DFT results

Crystal; Symmetry; Case; Functional; Remark; Result; measured
CdSnO2; P4/nmm; -; HSEsol; -; calculated band gap 1.64 eV; -
MgO; R-3m; +1.5% biaxial strain in the (0001) plane; DFT-PBEsol; -; "lattice constant a 3.009 Å; lattice constant c 59.07 Å; density 3.467 g/cm³; mean distance to the nearest neighbour 2.123 Å; shortest distance from O to its first shell of neighbours 2.115 Å; longest distance from O to its first shell of neighbours 2.167 Å"; unstrained MgO (periclase, Fm-3m): density = 3.58 g/cm³ (298 K)
tetragonal C2 Hf1 Nb1; No. 123; -; WC; -; "density of states within about 0.2 eV of the Fermi level 0.298 states/eV per atom; mean Fermi velocity 7.068 10⁵ m/s"; -
zinc-blende tin carbide; -; -; DFT (LDA); -; hole mass (harmonic mean over directions) 0.187 m_e; -
cubic potassium triiodomercurate (KHgI₃); No. 221; -; DFT-r2SCAN; -; density of states within about 0.2 eV of the Fermi level 0.236 states/eV per atom; -
PbGeP2; R3m; -; PBE+D3(BJ); -; "lattice constant a 3.820 Å; lattice constant c 25.59 Å; density 5.264 g/cm³; mean distance to the nearest neighbour 2.411 Å"; -
hexagonal boron arsenide (BAs); No. 194; +4.5% uniaxial strain along [11-20]; r2SCAN+rVV10; -; lowest optical phonon at the zone centre (negative if imaginary) 30.04 cm⁻¹; -
MoSi2-type OsAl₂; -; -; GW (G0W0@PBE); -; calculated smallest direct gap 1.750 eV; -
orthorhombic ordered W₀.₅Mo₀.₅Se₂; No. 51; -; PBE+D3(BJ); -; lowest optical phonon at the zone centre (negative if imaginary) 27.91 cm⁻¹; -
HfZrS4; P-3m1; -3% uniaxial strain along [1-100]; DFT-PBEsol; -; mean electron effective mass 0.47 electron masses; -
cubic Co1 Mo2; No. 225; at 6 GPa; EAM (force field); -; volume 16.5 Å³ per atom; -
hexagonal Nb1 Te4 W1; No. 187; -; DFT-PBE; doubtful: it includes the strain energy of another functional's geometry; formation energy -0.25 eV per atom; -
monoclinic Au1 Ni1 Pd2 Si4; No. 6; -; MACE-MPA-0 (machine-learned potential); -; lowest optical phonon at the zone centre (negative if imaginary) 48.79 cm⁻¹; -
Hf1 Nb1 Se6 Zr1; -; nanosheet; WC; -; work function 5.22 eV; -
orthorhombic ordered Hf₀.₂₅Zr₀.₇₅O₂; No. 25; -; MACE-MPA-0 (machine-learned potential); -; formation energy -3.54 eV per atom; -
monoclinic I1 Mn1 Sb1 Se2; No. 12; -; DFT-PBE; -; net magnetic moment 1.00 μB per atom; -